With r2SCAN, we obtain for Rb₂Ca₉Se₉ (space group P4/nmm) a V/N of 31.1 A^3/atom. Calculations on ScCr2F7 (space group C2/m) with r2SCAN+U yield a V/N of 13.9 A^3/atom. Calculations on Ag4Mn3O8 (space group P4132) with r2SCAN+U yield a calculated band-gap energy of 0.95 eV. Calculations on ScSn₂NbO₆ (space group P-31c) with HSE06 yield a calculated band-gap energy of 2.19 eV. With HSE06, we obtain for SrBe₂As₂ (space group P-3m1) a calculated smallest direct gap of 1.72 eV. Calculations on KAtF4 (space group I4/mcm) with PBE0 yield a V/N of 20.4 A^3/atom. Calculations on IrAu₄Zn₅ (space group Amm2) with r2SCAN yield a V/N of 15.2 A^3/atom. With r2SCAN+D4, we obtain for C3H3S2Br (space group Cmcm) a ρ of 1.97 g/cm³ and a decomposition energy ΔE_d (compound minus competing phases) of 153 meV atom⁻¹. Calculations on AgNi₂O₄ (space group P2/m) with r2SCAN yield a V/N of 11.8 A^3/atom. Calculations on K2Cu8S7 (space group I-4m2) with r2SCAN yield a ρ of 4.44 g/cm³, a decomposition energy ΔE_d (compound minus competing phases) of -1 meV atom⁻¹, a cohesive energy of 3.67 eV per atom and a total density of states (TDOS) at E_F of 0.62 per eV per atom. Calculations on MoBrCl₂ (space group Cmc2₁) with r2SCAN+rVV10 yield a ρ of 4.12 g/cm³, a decomposition energy ΔE_d (compound minus competing phases) of 8 meV atom⁻¹ and a cohesive energy of 3.62 eV per atom. Calculations on Na₂NiO₂ (space group I4/mmm) with r2SCAN+rVV10 yield a ρ of 3.33 g/cm³, a decomposition energy ΔE_d (compound minus competing phases) of 62 meV atom⁻¹ and a cohesive energy of 3.92 eV per atom. With PBE, we obtain for ZrGa₄ (space group I4/mmm) an incompressibility of 85 GPa. With r2SCAN, we obtain for KCrS (space group P4/nmm) a V/N of 22.1 A^3/atom. With r2SCAN, we obtain for AgCrF₅ (space group C2/c) an E_form of -2.34 eV per atom. Calculations on Mn2Hg15O3 (space group C2/m) with r2SCAN yield a maximum local magnetic moment of 3.39 μ_B, a magnetization of 0.00 T, an unsigned degree of spin polarisation at E_F of 0.0 % and an energy advantage of parallel spin alignment over the best alternative arrangement of -25 meV per magnetic atom.